First-principles data

[DD-r2SCANH with spin-orbit coupling] CsAg2PS4 in C2: theoretical band gap = 3.37 eV
[r2SCAN+rVV10] Hg3Zn7Cl20 in C2: theoretical band gap = 3.09 eV